Si5C3Ge2 (#160) | PBEsol | density of states within about 0.2 eV of the Fermi energy 0.192 states/eV per atom
TaSbO5 (#6), under 6 GPa | PET-OMat-S (machine-learned potential) | average volume per atom 13.6 Å³/atom
PbTiO2Se (#123) | vdW-DF-cx (remark: without LO-TO splitting) | highest phonon wavenumber at q = 0 (without LO–TO splitting) 357 cm⁻¹
K5AgS3 (#189), under biaxial strain of +3% in the (0001) plane | r2SCAN | computed band-gap energy 1.45 eV